Computed values

| Crystal | Space group | System | Functional | Remark | Transition level above valence band (+2/0) [eV] | Transition level below conduction band (+2/0) [eV] | Transition level above valence band (0/-1) [eV] | Transition level below conduction band (0/-1) [eV] | Transition level above valence band (-1/-2) [eV] | Transition level below conduction band (-1/-2) [eV] |
|---|---|---|---|---|---|---|---|---|---|---|
| tetragonal As4Ga2MgSn | I-42m | tin monovacancy | r²SCAN+rVV10 with HSE06 band edges | further charges may be stable | 0.52 | 0.64 | 0.81 | 0.35 | 0.97 | 0.20 |